Simulation summary

Formula  Symmetry  System  Theory  Relaxation volume of one F interstitial [Å3]  Change in total magnetic moment of the cell on adding one F atom [μB]
Cu8Si  I4/mmm  interstitial F  DFT-r2SCAN  16.0  0.00